chalcopyrite MgGeSb₂, (100) surface by r²SCAN+rVV10 => surface energy σ 0.64 J/m²
monoclinic Zn₂PtO₄ (Cm), (001) surface by r²SCAN+rVV10 (remark: may be polar) => surface energy σ 1.81 J/m²
orthorhombic Ho₃Ga₈ (Immm), (114) surface by r²SCAN => surface energy σ 0.88 J/m²
tetragonal Pb₁₅PtS₃₂ (I4), (100) surface by r²SCAN => surface energy σ 0.38 J/m²
hexagonal Hf₅C₃Te (P6̄2m), (0001) surface by r²SCAN => surface energy σ 0.07 J/m²
trigonal Bi₆Al₅IrTe₆O₃₆ (P321), (112̄1) surface by r²SCAN (remark: may be polar) => surface energy σ 1.08 J/m²
monoclinic Ag₈Hg₃RhSn₄Te₈Se₈ (C2), (001) surface by r²SCAN+rVV10 => surface energy σ 0.32 J/m²
orthorhombic barium indate (Ima2), (010) surface by r²SCAN => surface energy σ 1.01 J/m²
tetragonal Fe₃RuPd₁₂ (P4/mmm), (100) surface by r²SCAN => surface energy σ 1.86 J/m²
rhombohedral boron arsenide (R3̄m), (0001) surface by r²SCAN+rVV10 => surface energy σ 1.80 J/m²
AcPt2As2 (Pnma), (113) surface by r²SCAN (remark: perhaps lowered by a distortion) => surface energy σ 0.85 J/m²
Ir2SnTe (P-6m2), (11-20) surface by r²SCAN => surface energy σ 1.08 J/m²